| compound | symmetry | method | E_f [eV atom⁻¹] |
|---|---|---|---|
| WRu3In2 | P4/mmm | SCAN+rVV10 | 0.0 |